Calculated properties

| Compound | Symmetry | System | Method | Remark | Bulk modulus [GPa] | measured |
|---|---|---|---|---|---|---|
| monoclinic CdHgBr4 | #12 | - | DFT (LDA) | - | 28 | - |
| tetragonal La2FeCoSi2 | #115 | - | PET-OMat-S (machine-learned potential) | - | 71 | - |
| trigonal Cu2In2Bi | #156 | - | PET-OMat-S (machine-learned potential) | - | 58 | - |
| wurtzite CdTe | #186 | initialized in the wurtzite phase | DFT-PBE | - | 36 | CdTe (zincblende, F-43m): bulk modulus = 42 GPa |
| rhombohedral Li3SbTe3S | #160 | - | SevenNet-l3i5 (machine-learned potential) | - | 11 | - |
| InGa2P2As | Imm2 | - | DFT-PBE | - | 65 | - |
| 3C-Ag | - | - | MACE-MPA-0 (machine-learned potential) | - | 82 | bulk modulus = 100.7 GPa (298 K, isothermal) |
| tetragonal CsRbClI | #99 | - | MACE-MPA-0 (machine-learned potential) | - | 7 | - |
| tetragonal Fe2OSe | #123 | - | rVV10 | not the ground state | 74 | - |
| rhombohedral GaAl6As7 | #160 | - | PET-MAD-S 1.6 (machine-learned potential) | - | 68 | - |
| face-centered cubic Mg | - | - | DFT-PBEsol | - | 37 | Mg (hexagonal, P63/mmc): bulk modulus = 34.6 GPa (single crystal, from elastic constants) |
| Fe | Fm-3m | - | DFT (r2SCAN) | doubtful | 315 | Fe (Im-3m): bulk modulus = 173 GPa (single crystal, from single-crystal elastic constants) |